Computed values

compound, symmetry, theory, result
ordered In0.25Ga0.5Al0.25, P4/mmm, r2SCAN, average Bader volume of In 22.7 Å^3; average Bader volume of Ga 20.4 Å^3; average Bader volume of Al 14.5 Å^3
Mn3Ba2Sb2O2, I4/mmm, r2SCAN, average Bader volume of Ba 24.6 Å^3; average Bader volume of Mn 14.8 Å^3; average Bader volume of Sb 37.2 Å^3; average Bader volume of O 14.7 Å^3
GaZr3, I4/mmm, r2SCAN, average Bader volume of Zr 19.5 Å^3; average Bader volume of Ga 24.7 Å^3
RhPtBa2N2, Pmmm, r2SCAN, average Bader volume of Ba 24.4 Å^3; average Bader volume of Pt 26.1 Å^3; average Bader volume of Rh 24.5 Å^3; average Bader volume of N 12.7 Å^3
Rh4Zr3, R-3, r2SCAN, average Bader volume of Zr 13.0 Å^3; average Bader volume of Rh 20.1 Å^3
C5H5BrCuIN2, P21/c, r2SCAN+rVV10, average Bader volume of Cu 14.5 Å^3; average Bader volume of C 9.5 Å^3; average Bader volume of N 14.0 Å^3; average Bader volume of H 5.0 Å^3; average Bader volume of I 39.8 Å^3; average Bader volume of Br 35.9 Å^3
Hf4MnSb2, I4/mcm, r2SCAN, average Bader volume of Hf 16.8 Å^3; average Bader volume of Mn 18.2 Å^3; average Bader volume of Sb 34.9 Å^3
KPb2Br5, P21/c, r2SCAN+rVV10, average Bader volume of K 21.8 Å^3; average Bader volume of Pb 24.4 Å^3; average Bader volume of Br 35.7 Å^3
V2NbS, Cmcm, r2SCAN, average Bader volume of Nb 16.0 Å^3; average Bader volume of V 11.5 Å^3; average Bader volume of S 15.7 Å^3
InSc3O, Cmcm, r2SCAN, average Bader volume of Sc 14.5 Å^3; average Bader volume of In 37.7 Å^3; average Bader volume of O 12.5 Å^3
Cs2RbSn2Br7, I4/mmm, r2SCAN+rVV10, average Bader volume of Cs 41.8 Å^3; average Bader volume of Rb 34.2 Å^3; average Bader volume of Sn 21.8 Å^3; average Bader volume of Br 43.1 Å^3
RhSbSe, P213, r2SCAN, average Bader volume of Rh 17.7 Å^3; average Bader volume of Sb 21.1 Å^3; average Bader volume of Se 21.5 Å^3
PuFr2I6, Fm-3m, r2SCAN+U, average Bader volume of Fr 47.9 Å^3; average Bader volume of Pu 20.9 Å^3; average Bader volume of I 53.6 Å^3
Y2RhAl3, P63/mmc, r2SCAN, average Bader volume of Y 16.2 Å^3; average Bader volume of Rh 31.1 Å^3; average Bader volume of Al 17.3 Å^3
Ga2MgTeS6, C2/c, r2SCAN, average Bader volume of Mg 5.8 Å^3; average Bader volume of Ga 12.4 Å^3; average Bader volume of Te 21.3 Å^3; average Bader volume of S 27.6 Å^3
NbLa2O5, Pnma, r2SCAN, average Bader volume of La 18.9 Å^3; average Bader volume of Nb 15.6 Å^3; average Bader volume of O 14.9 Å^3
RbCuCdS2, Cmme, r2SCAN+rVV10, average Bader volume of Rb 27.9 Å^3; average Bader volume of Cu 17.6 Å^3; average Bader volume of Cd 18.4 Å^3; average Bader volume of S 29.8 Å^3
Mn8Nb3Sc, Cm, r2SCAN, average Bader volume of Sc 10.8 Å^3; average Bader volume of Nb 17.2 Å^3; average Bader volume of Mn 14.8 Å^3
GaK2Sb2, Pnma, r2SCAN+rVV10, average Bader volume of K 23.9 Å^3; average Bader volume of Ga 25.4 Å^3; average Bader volume of Sb 51.3 Å^3
C8H24O12Si8, R-3, r2SCAN+rVV10, average Bader volume of H 7.5 Å^3; average Bader volume of Si 3.1 Å^3; average Bader volume of C 14.7 Å^3; average Bader volume of O 18.4 Å^3
Mo2O11P2, Pnma, r2SCAN, average Bader volume of Mo 9.2 Å^3; average Bader volume of P 2.8 Å^3; average Bader volume of O 16.3 Å^3
Sc4Si3, I-43d, r2SCAN, average Bader volume of Sc 11.8 Å^3; average Bader volume of Si 30.0 Å^3
Zn8Rh4Sc, I4/mmm, r2SCAN, average Bader volume of Sc 12.1 Å^3; average Bader volume of Rh 18.4 Å^3; average Bader volume of Zn 13.8 Å^3
PaNiCsTe3, P21/m, r2SCAN+rVV10, average Bader volume of Cs 38.1 Å^3; average Bader volume of Ni 15.6 Å^3; average Bader volume of Pa 21.8 Å^3; average Bader volume of Te 41.3 Å^3
Ga3Nb2Zr3, P63/mcm, r2SCAN, average Bader volume of Zr 17.6 Å^3; average Bader volume of Nb 17.2 Å^3; average Bader volume of Ga 21.3 Å^3
NbKH2Cl8, P-1, r2SCAN+rVV10, average Bader volume of K 21.2 Å^3; average Bader volume of Nb 10.7 Å^3; average Bader volume of H 3.8 Å^3; average Bader volume of Cl 30.8 Å^3
Co3Fe3Si2, Pmmm, r2SCAN, average Bader volume of Fe 10.2 Å^3; average Bader volume of Co 11.2 Å^3; average Bader volume of Si 11.6 Å^3
Y2NiPtBi2, Pm, r2SCAN, average Bader volume of Y 16.1 Å^3; average Bader volume of Ni 18.9 Å^3; average Bader volume of Pt 27.5 Å^3; average Bader volume of Bi 32.1 Å^3
Au4Ba3Ge2, C2/m, r2SCAN, average Bader volume of Ba 27.4 Å^3; average Bader volume of Au 30.2 Å^3; average Bader volume of Ge 26.3 Å^3
AlZnCoTi, F-43m, r2SCAN, average Bader volume of Ti 10.1 Å^3; average Bader volume of Co 18.7 Å^3; average Bader volume of Zn 16.2 Å^3; average Bader volume of Al 8.2 Å^3
AlNbNi2, P63/mmc, r2SCAN, average Bader volume of Ni 16.6 Å^3; average Bader volume of Nb 14.0 Å^3; average Bader volume of Al 6.5 Å^3
ordered HgTe0.2S0.8, P3m1, r2SCAN+rVV10, average Bader volume of Hg 26.1 Å^3; average Bader volume of Te 35.8 Å^3; average Bader volume of S 26.7 Å^3